First-principles data

Compound & Symmetry & Case & Theory & Result \\
\hline
GeHf5N8 & Pm, no. 6 & - & DFT (PBE) & average volume per atom 15.5 Å³/atom \\
BaFe2P2 & I4/mmm, no. 139 & -1% equibiaxial strain in (100) & DFT (PBE) & DOS within ~0.2 eV of EF 0.503 states/eV per atom \\
CsRbSnF6 & P3m1, no. 156 & - & GLLB-SC & effective mass of electrons 0.98 mₑ \\
Ti3C2Al & P63/mmc & - & DFT (PBE) & average volume per atom 12.8 Å³/atom \\